Within TM, Al1 Nb1 O4 (Cmmm) (+2% biaxial (100) strain at constant perpendicular cell length) is found to have a calculated bandgap of 1.5 eV.